Calculated properties

Crystal  System  Method  Remark  Net Bader charge on the adsorbate's original atoms [e]  Work function change on adsorption [eV]
Cl2 adsorption complex on fully NH-terminated TiN(111), the NH sitting in the following N layer positions  coverage 1.08 per nm², reacted: split into 2 × Cl (on Ti), 1 Cl-Cl bond opened  r2SCAN+rVV10  an idealized termination  -1.35  2.32